DFT results

According to r2SCAN meta-GGA, tetragonal Pt2AuGa in No. 123 (remark: metallic, and in good metals electrons carry most of the heat) has a B/G ratio of 4.18, a compressional wave velocity of 3.86 km/s, a transverse acoustic velocity of 1.64 km/s, an average sound velocity of 1.86 km/s, a θ_D of 222 K and a κ_min of 0.64 W/m·K.

At the r2SCAN meta-GGA level, orthorhombic Ag5GaAl in No. 63 shows a N_4d(E_F) of Ag in states/(eV·Ag atom) of 0.045, a N_4s(E_F) of Ga in states/(eV·Ga atom) of 0.082, a N_4p(E_F) of Ga in states/(eV·Ga atom) of 0.50 and a N_3p(E_F) of Al in states/(eV·Al atom) of 0.37.

According to HSE06 hybrid DFT, K2PtO2 in Immm has a computed direct gap E_g^dir of 3.70 eV, a computed band-gap energy (incl. SOC) of 3.58 eV and a computed lowest direct bandgap including spin-orbit interaction of 3.72 eV.

According to HSE06 hybrid DFT, monoclinic C13H12O2S2 in No. 4 has a computed direct gap E_g^dir of 3.58 eV and a computed band-gap energy (incl. SOC) of 3.58 eV.

At the r2SCAN meta-GGA level, monoclinic Si(PO4)(OH) in No. 15 shows a number of electrons in occupied 1s states per H atom of 0.3, a centroid of the occupied H 1s PDOS (E_VBM = 0) of -6.63 eV, a number of electrons in occupied 3p states per Si atom of 1.0, a centroid of the occupied Si 3p PDOS (E_VBM = 0) of -6.90 eV, a number of electrons in occupied 3p states per P atom of 1.1 and a centroid of the occupied P 3p PDOS (E_VBM = 0) of -6.04 eV.

According to r2SCAN meta-GGA, Ag5Au in P4/mmm has a R(450 nm) of 82 %, a R(550 nm) of 95 %, a R(633 nm) of 96 % and a R(650 nm) of 96 %.

At the r2SCAN meta-GGA level, hexagonal SrLa4Si3O13 in No. 173 shows a convex hull distance ΔE_hull of 0.0 meV per atom, an atomization energy per atom of 6.82 eV per atom and a volumetric mass density of 5.25 g/cm^3.

At the r2SCAN meta-GGA level, CaLa2In in P4/mmm shows an imaginary part of the interband dielectric function at 3 eV of 7.3 and an imaginary part of the interband dielectric function at 5 eV of 6.8.

According to r2SCAN meta-GGA, YZr5O12 in P1 has a zz component of the Y electric-field-gradient tensor in its principal axis system of -8.68 ×10²¹ V/m² and an asymmetry parameter η of the Y EFG tensor of 0.20.

At the r2SCAN meta-GGA level, monoclinic IrPdSb4 in No. 14 shows a number of electrons in occupied 5p states per Sb atom of 3.2 and a DOS-weighted average of E − E_F over occupied Sb 5p states of -3.03 eV.

At the r2SCAN meta-GGA level, hexagonal Au2Ga2Sn in No. 194 shows an Au–Ga nearest-neighbor distance of 2.60 Å and an Au–Sn nearest-neighbor distance of 2.87 Å.

According to r2SCAN meta-GGA, hexagonal Mg5Ga in No. 187 has a mean Mg Bader volume of 16.9 Å³ and a mean Ga Bader volume of 35.4 Å³.